Computed values

At the PW91 level, PbGe2Si9C12 (P3m1) (remark: doubtful: it includes the strain energy of another functional's geometry) shows an energy of mixing from PbSi3C4 and GeSi3C4 in the P-43m structure of 6.982 meV/atom.